Calculated properties

## (110)-oriented BaSrO₂ surface (P4/mmm, no. 123), 13.6 Å film
rigid-ion Morse (force field) results
surface formation energy: 0.5 J/m²